Simulation summary

Q: What does r2SCAN give for Cu2ZnGeTe4 (space group I-4) (at 3 GPa)?
A: The volume is 26 Å³ per atom.

Q: What does LDA give for Cd<sub>2</sub>Mn (space group P4/mmm) (at the lattice parameters of MnAl<sub>2</sub>) (remark: doubtful)?
A: The mean Fermi velocity is 3.287 10⁵ m/s.

Task: estimate the PBEsol result for AuCaGe<sub>2</sub> (space group Cmcm).
Answer: density of states within about 0.2 eV of the Fermi level 0.361 states/eV per atom

Task: estimate the PET-OMAD-S (machine-learned potential) result for BiAgSrBa (space group F-43m) ((111) plane strained biaxially by -2%).
Answer: energy relative to the unstrained cell 4.792 meV/atom and mean in-plane stress, positive in tension -1.143 GPa